Simulation summary

HgCdSe2 (P63mc); GGA-PBEsol; density 6.824 g/cm³; mean distance to the nearest neighbour 2.647 Å; lattice constant a 4.329 Å; lattice constant c 14.12 Å; mean distance from the Cd site to its 4 nearest neighbours 2.644 Å
Zr2Ag (Cmcm); GGA-PBE; density 7.687 g/cm³; mean distance to the nearest neighbour 3.030 Å; lattice constant a 4.267 Å; lattice constant b 13.62 Å; lattice constant c 4.318 Å
MoReTe4 (P-6m2); rev-vdW-DF2; density 8.602 g/cm³; mean distance to the nearest neighbour 2.719 Å; lattice constant a 3.588 Å; lattice constant c 13.72 Å; mean distance from the Te site to its 3 nearest neighbours 2.719 Å
CdHgCl2Br2 (Pm); PBE+D3(BJ); density 5.424 g/cm³; mean distance to the nearest neighbour 2.711 Å
HfZrVO6 (P3m1); GGA-PBE; density 7.399 g/cm³; mean distance to the nearest neighbour 2.119 Å; lattice constant a 3.547 Å; lattice constant c 8.583 Å; mean distance from the V site to its 8 nearest neighbours 2.103 Å
NbTaSi2 (Pmm2); GGA-PBEsol; density 8.763 g/cm³; mean distance to the nearest neighbour 2.646 Å; lattice constant a 3.234 Å; lattice constant b 3.983 Å; lattice constant c 4.855 Å; mean distance from the Nb site to its 12 nearest neighbours 2.838 Å
Cs2NiAuF6 (Fm-3m); GGA-PBE; density 6.203 g/cm³; mean distance to the nearest neighbour 2.249 Å; lattice constant a 8.796 Å; mean distance from the Ni site to its 6 nearest neighbours 1.977 Å
CaAgAs (P63/mmc); GGA-PBEsol; density 5.688 g/cm³; mean distance to the nearest neighbour 2.767 Å; lattice constant a 4.423 Å; lattice constant c 7.682 Å; mean distance from the Ag site to its 3 nearest neighbours 2.553 Å
LaSi2 (P6/mmm); GGA-PBE; density 4.983 g/cm³; mean distance to the nearest neighbour 2.676 Å; lattice constant a 4.148 Å; lattice constant c 4.364 Å; mean distance from the La site to its 6 nearest neighbours 3.240 Å [expt.: LaSi2 (tetragonal, I41/amd): density 5.14 g/cm³ (theoretical density)]
NiAs-type PtPb; GGA-PBE (remark: doubtful); density 14.40 g/cm³
K2Ag8Te3Se3 (Pmm2); GGA-PBEsol; density 6.628 g/cm³; mean distance to the nearest neighbour 2.787 Å; lattice constant a 4.289 Å; lattice constant b 10.50 Å; lattice constant c 8.684 Å; mean distance from the K site to its 20 nearest neighbours 3.910 Å
alpha-SrSi2, biaxially strained by +1.5% in the (001) plane; GGA-PBEsol; density 3.437 g/cm³; mean distance to the nearest neighbour 2.662 Å; shortest distance from Si to its first shell of neighbours 2.388 Å; longest distance from Si to its first shell of neighbours 2.393 Å; strain normal to the (001) plane -1.673 % [expt.: unstrained SrSi2 (cubic, P4332): density 3.35 g/cm³]
ZnBi2Te4 (R-3m); rev-vdW-DF2; density 7.491 g/cm³; mean distance to the nearest neighbour 3.002 Å; lattice constant a 4.329 Å; lattice constant c 40.72 Å; mean distance from the Zn site to its 6 nearest neighbours 2.922 Å
ScB7P8 (Imm2); PBE+D3(BJ); density 2.686 g/cm³; mean distance to the nearest neighbour 1.939 Å; lattice constant a 3.285 Å; lattice constant b 23.08 Å; lattice constant c 6.007 Å; mean distance from the Sc site to its 3 nearest neighbours 2.224 Å
Cs2ClBr (R-3m); GGA-PBEsol; density 3.616 g/cm³; mean distance to the nearest neighbour 3.497 Å; lattice constant a 4.979 Å; lattice constant c 24.46 Å; mean distance from the Cs site to its 6 nearest neighbours 3.525 Å
EuPt3 (Fm-3m); GGA-PBEsol; density 17.24 g/cm³; mean distance to the nearest neighbour 2.847 Å; lattice constant a 6.574 Å; mean distance from the Pt site to its 8 nearest neighbours 2.847 Å